DFT results

| crystal | case | theory | remark | result |
|---|---|---|---|---|
| gaseous SiBrI2 | name: bromodiiodosilyl radical | PBE0-D3(BJ)//ωB97X-D3(BJ) | - | IP_ad 7.41 eV |
| gaseous GaClBr2 | name: dibromochlorogallium | B2GP-PLYP-D3(BJ)//ωB97X-D3(BJ) | not checked against measurements | IP_ad 10.49 eV; vertical first electron affinity 0.63 eV; electron affinity E(optimized neutral) − E(optimized anion) 1.95 eV; anion vertical detachment energy 3.13 eV |
| gaseous WO(NMe2) | name: (dimethylamido)oxotungsten | ωB97M-V//ωB97X-D3(BJ) | not checked against measurements; a ground state's spin is unsure; spin-contaminated | IP_ad 7.19 eV |
| gaseous W(CO)3(NH3) | name: amminetricarbonyltungsten | ωB97M-V//ωB97X-D3(BJ) | not checked against measurements; far from the other functionals | IP_ad 6.93 eV |